Simulation summary

At the harmonic transition-state theory on optB88-vdW//rev-vdW-DF2 level, the reaction iPr-dad* → CH3CH(CH3)NCHCH* + CH3CH(CH3)N* on Ni/Si-terminated NiSi(010) (axes b < a < c) (iPr-dad: 1,4-diisopropyl-1,4-diazabutadiene) (remark: the same calculation in rev-vdW-DF2 missed its lab check on barriers) shows a decadic logarithm of the forward rate coefficient in s⁻¹ at 200 °C of 7.4, a decadic logarithm of the forward rate coefficient in s⁻¹ at 300 °C of 8.4, a decadic logarithm of the forward rate coefficient in s⁻¹ at 400 °C of 9.1, a log10 of the backward rate constant in site⁻¹ s⁻¹ at 300 °C and unit coverages of -1.5 and a log10 of the reactive sticking probability at 300 °C of 0.0.
At the HSE06 hybrid DFT level, an Y(Hf)-La(Hf) pair in ordered Hf0.5Zr0.5O2 (Pc, #7) (polar orthorhombic phase, Hf and Zr in alternate (001) planes, charge -1, spin 1/2, about C1 symmetry, nucleus: Hf with 7 O at 2.05 to 2.19 Å, 3.12 Å from the atom with the most spin) (remark: this charge is never the stable one; the isotropic part lacks core polarization) shows an isotropic component of the ¹⁷⁷Hf hyperfine tensor of -7.77 MHz and a ¹⁷⁷Hf dipolar HFC A_dip (A∥ = A_iso + 2A_dip) of -0.27 MHz.
At the r2SCAN+rVV10//rev-vdW-DF2 level, the reaction ZrBr4* + H* → ZrBr3* + HBr* on Si-terminated ZrSi2(021) (axes c < a < b) (remark: this method puts whole depositions too far uphill) shows a reaction energy E_rxn, non-interacting separate adsorbates of 1.28 eV.
According to r2SCAN meta-GGA, Ti substituting for Al at the Σ5 (310)[001] symmetric tilt grain boundary in θ-CuAl2 (solute coverage of 1.1 nm⁻²) (remark: not checked against measurements; may include another fault beside the boundary) has a segregation energy at the most favorable site relative to the corresponding bulk CuAl2 site, negative if segregating of -0.51 eV.
According to r2SCAN meta-GGA, a Cr(Mg) center in cubic MgO (Fm-3m, #225) (charge q = 0, 2S = 4) has a Cr off-centering distance d_off of 0.00 Å.
According to BEEF-vdW on rescaled rev-vdW-DF2 geometries, substitutional Sc at the Ta site 4.0 Å below the Al-terminated Al3Ta(110) surface (remark: the same calculation in rev-vdW-DF2 missed its lab check on pure metals) has a ΔE_sub (Sc from Sc(s), Ta to Ta(s)) of -0.05 eV.
According to ωB97X-D3(BJ), the gas-phase ligand-exchange reaction WBr5 + GeH4 → WHBr4 + GeH3Br has a ΔrS(298 K, 1 bar) of 25.3 J/(mol K) and a ZPE correction to ΔH_rxn of 4.3 kJ/mol.
At the r2SCAN on HSE06 geometries level, a Cu(i)-Sn(Hf) pair in monoclinic HfO2 (P21/c, #14) (charge 0, spin 1/2, about C1 symmetry, nucleus: O with 1 Sn at 2.15 Å and 3 Hf at 2.15 to 2.23 Å, 2.15 Å from the atom with the most spin) (remark: this charge is never the stable one) shows an eQV_zz/h at the ¹⁷O nucleus of -1.61 MHz and an atomic spin population (Voronoi partitioning) of 0.053 electrons.